Simulation summary

GGA-PBEsol run on Co2Ni4Pd (#107) finished: unit-cell edge length a = 2.510 Å, cell parameter along the c axis = 24.61 Å, calculated density = 9.832 g/cm3, average distance from each atom to its closest neighbor = 2.452 Å
r²SCAN+rVV10 run on Ca2H2O3 (#164) finished: unit-cell edge length a = 3.473 Å, cell parameter along the c axis = 7.870 Å, calculated density = 2.629 g/cm3, average distance from each atom to its closest neighbor = 1.564 Å, minimum first-shell distance around Ca = 2.330 Å, longest Ca–neighbour distance in the first coordination sphere = 2.432 Å
r²SCAN run on InSTe (#14) finished: unit-cell edge length a = 7.183 Å, b-axis length = 5.327 Å, cell parameter along the c axis = 8.814 Å, calculated density = 5.405 g/cm3, average distance from each atom to its closest neighbor = 2.624 Å, ∠(a, c) of the conventional cell = 90.10 deg
r²SCAN run on CdHgMgTe4Zn (#25), +1% [010] uniaxial strain finished: unit-cell edge length a = 4.530 Å, b-axis length = 4.588 Å, cell parameter along the c axis = 12.82 Å, calculated density = 5.692 g/cm3, average distance from each atom to its closest neighbor = 2.767 Å, minimum first-shell distance around Te = 2.681 Å
GGA-PBEsol run on CoRh2W (#40) finished: unit-cell edge length a = 4.250 Å, b-axis length = 9.232 Å, cell parameter along the c axis = 5.333 Å, calculated density = 14.24 g/cm3, average distance from each atom to its closest neighbor = 2.586 Å
r²SCAN run on GeSi8Sn3 (#8), -1.5% [001] uniaxial strain finished: unit-cell edge length a = 11.22 Å, b-axis length = 4.028 Å, cell parameter along the c axis = 13.31 Å, calculated density = 3.607 g/cm3, average distance from each atom to its closest neighbor = 2.414 Å, minimum first-shell distance around Sn = 2.506 Å
r²SCAN run on Ba3In4O9 (#155) finished: unit-cell edge length a = 5.919 Å, cell parameter along the c axis = 24.51 Å, calculated density = 6.803 g/cm3, average distance from each atom to its closest neighbor = 2.255 Å
r²SCAN run on Nb4P5Ta (#166), at 6 GPa finished: unit-cell edge length a = 3.549 Å, cell parameter along the c axis = 43.18 Å, calculated density = 7.481 g/cm3, average distance from each atom to its closest neighbor = 2.495 Å, average distance from the P site to its 6 nearest neighbors = 2.504 Å
r²SCAN run on Ag4Te4Ti (#121) finished: unit-cell edge length a = 6.451 Å, cell parameter along the c axis = 12.71 Å, calculated density = 6.214 g/cm3, average distance from each atom to its closest neighbor = 2.719 Å
r²SCAN run on Hf3Mn2Pd (#123) finished: unit-cell edge length a = 3.189 Å, cell parameter along the c axis = 9.596 Å, calculated density = 12.79 g/cm3, average distance from each atom to its closest neighbor = 2.715 Å, minimum first-shell distance around Hf = 2.663 Å, longest Hf–neighbour distance in the first coordination sphere = 3.189 Å
r²SCAN+rVV10 run on F6NiSn2 (#147), treated as non-magnetic finished: unit-cell edge length a = 5.782 Å, cell parameter along the c axis = 4.307 Å, calculated density = 5.461 g/cm3, average distance from each atom to its closest neighbor = 2.070 Å
GGA-PBEsol run on CrCo4Ga3 (P4/mmm) finished: unit-cell edge length a = 2.841 Å, cell parameter along the c axis = 11.29 Å, calculated density = 9.059 g/cm3, average distance from each atom to its closest neighbor = 2.446 Å, minimum first-shell distance around Cr = 2.419 Å, longest Cr–neighbour distance in the first coordination sphere = 2.419 Å
GGA-PBEsol run on Cr2PdTe6 (#162), at 2 GPa finished: unit-cell edge length a = 6.606 Å, cell parameter along the c axis = 5.572 Å, calculated density = 7.697 g/cm3, average distance from each atom to its closest neighbor = 2.641 Å, minimum first-shell distance around Te = 2.634 Å, longest Te–neighbour distance in the first coordination sphere = 2.699 Å
r²SCAN run on ReTiSe4 (Cmmm) finished: unit-cell edge length a = 8.552 Å, b-axis length = 8.741 Å, cell parameter along the c axis = 3.474 Å, calculated density = 7.034 g/cm3, average distance from each atom to its closest neighbor = 2.481 Å
r²SCAN run on nickelphosphide (trinickel phosphide), +2.4% [001] uniaxial strain finished: unit-cell edge length a = 8.790 Å, cell parameter along the c axis = 4.428 Å, calculated density = 8.038 g/cm3, average distance from each atom to its closest neighbor = 2.213 Å, minimum first-shell distance around Ni = 2.187 Å, longest Ni–neighbour distance in the first coordination sphere = 3.009 Å; vs experiment: unstrained Ni3P (I-4): density 7.9 g/cm³ (pycnometry); unstrained Ni3P (Ni3P type, I-4): a = 8.955 Å (298 K, powder XRD)
r²SCAN run on Mg2O6ScTa (#146) finished: unit-cell edge length a = 5.202 Å, cell parameter along the c axis = 14.06 Å, calculated density = 5.602 g/cm3, average distance from each atom to its closest neighbor = 1.994 Å